DFT results

crystal, system, functional, remark, result
SiO2(10-10) α-quartz surface bearing 7.6 vicinal silanols/nm², "reaction O-H* + SiH3(NiPr2) → O-SiH3* + HNiPr2 (first ligand exchange), cell cross-section 1.31 nm² parallel to the surface", r2SCAN+rVV10, not checked against measurements, "reactant adsorption energy (negative if bound) -0.76 eV; reaction energy ΔE, separated reactants → separated products -0.65 eV; ΔE_rxn from the separated reactants to the adsorbed products, prior to desorption -1.00 eV; product desorption energy 0.35 eV"
otherwise H-covered Si(001) with a (2×1) reconstruction, "reaction Sb(CH3)3(g) → Sb(CH3)2* + CH3* (dissociative adsorption) at neighbouring atoms of two dimers in one row (bare Si and bare Si), cell cross-section 2.36 nm² parallel to the surface", RPBE//r2SCAN+rVV10, not checked against measurements, "reactant adsorption energy (negative if bound) -0.69 eV; reaction energy with the separated reactants as the zero of energy, to the product -2.14 eV"
"HfO2(-111) (monoclinic, fluorinated surface, 18.3 F/nm²)", "ligand transfer F* + HBr → Br* + HF, which hands Br to a top Hf atom (originally bonded to 5 F and 3 O), simulation cell with a 1.31 nm² cross-section parallel to the surface", r2SCAN+rVV10, "not checked against measurements; the starting site has a lower form; the surface is metastable, as it has a lower form", "reactant adsorption energy before reaction (negative means binding) -0.37 eV; ΔE_rxn (separated reactants → separated products, lowest-energy surface configuration found) 0.47 eV"
H-terminated Ge(100)-(2×1) (one H per dimer atom), "etch step (*Ge)2(*GeH)GeH + N2O(g) → (*Ge)2GeH-O-*GeH + N2(g) (N2O inserting O into the Ge-Ge dimer bond), computational cell spanning 1.28 nm² in the surface plane", HSE06-D3(BJ)//r2SCAN+rVV10, not checked against measurements, E_ads of the reactant (negative if bound) -0.16 eV; overall reaction energy (isolated reactants to isolated products) -2.88 eV; ΔE (separated reactants → adsorbed products) -3.00 eV; desorption energy of the gas-phase product 0.12 eV
bare Re(0001), "reaction TiCl4 → TiCl3* + Cl* (dissociative adsorption), 1.05 nm² cell", rev-vdW-DF2//r2SCAN+rVV10, not checked against measurements, "reactant adsorption energy (negative if bound) -2.68 eV; reaction energy at the most stable site found, from separated reactants to product -2.60 eV"
(0001) surface of β-Si3N4 covered with NH2 (6.0 nm⁻²) and NH (6.0 nm⁻²), "reaction N-H* + TiF4 → N-TiF3* + HF (first ligand exchange), calculated in a cell of 1.50 square nanometers", HSE06-D3(BJ)//r2SCAN+rVV10, not checked against measurements, "E_ads before reaction (negative = bound) -1.23 eV; overall reaction energy ΔE (isolated reactants → isolated products) 0.22 eV; overall reaction energy at the most favourable site found (isolated reactants → isolated products) 0.13 eV; energy of the adsorbed products relative to the separated reactants, prior to desorption 0.09 eV; gaseous product desorption energy 0.14 eV"
amorphous-state ZrF4, "ligand transfer F* + TiCl4 → Cl* + TiFCl3, which hands Cl to a top Zr atom (originally bonded to 6 F), simulation cell with a 1.39 nm² cross-section parallel to the surface", ωB97M-V//r2SCAN+rVV10, not checked against measurements; one site of one small amorphous model, "reactant adsorption energy before reaction (negative means binding) -0.54 eV; overall reaction energy, separated reactants to separated products 0.04 eV; ΔE_rxn (separated reactants → adsorbed products, before desorption) -0.61 eV; E_des of the gaseous product 0.65 eV"
"(0001) surface of AlN, hydrogen-terminated away from the reaction site", "reaction GeH4(g) + NH2* → NH(GeH3)* + H2(g) (exchange with a surface group; the two bonds swap partners) at a surface Al atom, 0.75 ML H coverage, H on an adjacent Al, 1.00 nm² surface cell", rev-vdW-DF2//r2SCAN+rVV10, not checked against measurements; the surface rearranged as it relaxed, "reactant adsorption energy (negative if bound) -0.77 eV; reaction energy ΔE, separated reactants → separated products 0.29 eV; ΔE_rxn from the separated reactants to the adsorbed products, prior to desorption -0.02 eV; product desorption energy 0.31 eV"
"hydroxylated α-Al2O3(0001), with 15.3 bridging OH per nm²", "reaction O-AlBr2* + H2O → O-AlBr(OH)* + HBr (co-reactant's ligand exchange; following O-H* + AlBr3 → O-AlBr2* + HBr; the grafted Al is bonded to one O and two OH of the surface), 1.37 nm² cell", rev-vdW-DF2//r2SCAN+rVV10, not checked against measurements, reactant adsorption energy (negative if bound) -0.69 eV
hydroxylated hexagonal La2O3(0001) at a coverage of 10.0 OH per nm², "reaction O-H* + La(iPrCp)3 → O-La(iPrCp)2* + iPrCpH (first ligand exchange), cell cross-section 1.20 nm² parallel to the surface", ωB97M-V//r2SCAN+rVV10, not checked against measurements, "reactant adsorption energy (negative if bound) -2.32 eV; reaction energy ΔE, separated reactants → separated products -0.96 eV; reaction energy from separated reactants to separated products, best site found -1.24 eV; ΔE_rxn from the separated reactants to the adsorbed products, prior to desorption -1.73 eV; product desorption energy 0.78 eV"
Si0.5Ge0.5(100)(2×1) with two H per dimer (one on each atom), "etch step (*Ge)2(*SiH)Ge• + CH2F2(g) → (*Ge)2(*SiH)GeF + CH2F(g) (the dangling bond taking F from CH2F2), computational cell spanning 1.22 nm² in the surface plane", HSE06-D3(BJ)//r2SCAN+rVV10, not checked against measurements; one random arrangement of the alloy, E_ads of the reactant (negative if bound) -0.18 eV; overall reaction energy (isolated reactants to isolated products) 0.44 eV; ΔE (separated reactants → adsorbed products) 0.23 eV; desorption energy of the gas-phase product 0.21 eV
bare Cu2O(111), "etch step COF2(g) → COF (on 1 Cu and 1 O) + F (on 2 Cu), with the surface's Cu-Cu formed, and Cu-Cu, Cu-Cu, Cu-O and Cu-O parted (COF2 breaking its C-F bond), 1.24 nm² cell", rev-vdW-DF2//r2SCAN+rVV10, "not checked against measurements; the adsorbed state is a chemically bound adduct; the path starts from an adduct; the reference surface relaxed to a lower form; the surface is metastable, as it has a lower form", reactant adsorption energy before reaction (negative means binding) -0.58 eV
clean (2×2)-reconstructed InAs(111)B surface, "reaction Si2H6(g) → SiH3* + SiH3* (dissociative adsorption) at two atoms of one trimer (bare As and bare As), cell cross-section 1.92 nm² parallel to the surface", r2SCAN+rVV10, not checked against measurements, "reactant adsorption energy (negative if bound) -0.40 eV; reaction energy with the separated reactants as the zero of energy, to the product -0.56 eV"
"fluorinated wurtzite ZnO(10-10), with 11.9 F per nm²", "ligand transfer F* + Htfac → tfac* + HF (tfac = trifluoroacetylacetonate), which hands tfac to a top Zn atom (originally bonded to 4 F and 1 O), 1.34 nm² cell", HSE06-D3(BJ)//r2SCAN+rVV10, "not checked against measurements; the surface is metastable, as it has a lower form", "reactant adsorption energy before reaction (negative means binding) -0.81 eV; overall reaction energy, separated reactants to separated products -0.35 eV; ΔE_rxn (separated reactants → adsorbed products, before desorption) -0.59 eV; E_des of the gaseous product 0.24 eV; ΔE_rxn (separated reactants → separated products, lowest-energy surface configuration found) -0.30 eV"
"3C-SiC(001)-2×1, otherwise covered with H", "reaction SiH4(g) → SiH3* + H* (dissociative adsorption) at the two atoms of one dimer (bare Si and bare Si), cell cross-section 1.52 nm² parallel to the surface", HSE06-D3(BJ)//r2SCAN+rVV10, not checked against measurements, "reactant adsorption energy (negative if bound) -0.70 eV; reaction energy with the separated reactants as the zero of energy, to the product -3.34 eV"
"clean GaAs(110), strained by −3.0% in its plane", "reaction Ga(CH3)3(g) → Ga(CH3)2* + CH3* (dissociative adsorption; Ga(CH3)2 goes to the As atom and CH3 to the Ga atom) at two bonded surface atoms (bare Ga and bare As), 1.27 nm² cell", r2SCAN+rVV10, not checked against measurements, "reactant adsorption energy (negative if bound) -0.95 eV; reaction energy with the separated reactants as the zero of energy, to the product -1.33 eV"